Bi2Sb2Se3Te3 (P2/m, monoclinic), 2D form, layer number N = 1 | SG4 | electron affinity χ 4.8 eV
Pt2S3Se (P3m1, trigonal), neutral Cu in an interstitial position, 36-atom supercell | r2SCAN+D3(BJ) | largest atomic shift in the host crystal 0.197 angstrom
MgMn2P2O8F2 (P1, triclinic), neutral vacant P site (site 2 of 2), 30-atom supercell | HSE06 (remark: doubtful) | mean outward relaxation of the nearest neighbours around the defect 0.000 angstrom | largest atomic shift in the host crystal 0.951 angstrom
La4NiPt3Sn2 (Cm, monoclinic) | MACE-MPA-0 (machine-learned potential) | highest Γ-point phonon frequency of the simulation cell 142.6 cm⁻¹ | energy of mixing ΔE_mix (reference states: La2Ni2Sn and La2Pt2Sn, both in space group Cmmm) -6.442 meV atom⁻¹
AlB5N6 (P3m1, trigonal), B-site Ga (site 5 of 5), Ga doping level: 5% | RS-DDH | computed widest gap in the density of states around EF 4.793 eV | computed electronic gap between occupied and empty levels 4.793 eV
Ga4Al3InAs4Sb4 (Cm, monoclinic) | PET-OMAD-S (machine-learned potential) | K0 49 GPa
V2CuGa (P21/m, monoclinic), (010) face, 9.4 Å thick film | HSE06 | work function φ 3.8 eV
WAlO4 (C2/m, monoclinic), Al-site Sb, site fraction 1/8 | HSE12s | computed widest gap in the density of states around EF 1.095 eV | computed electronic gap between occupied and empty levels 0.768 eV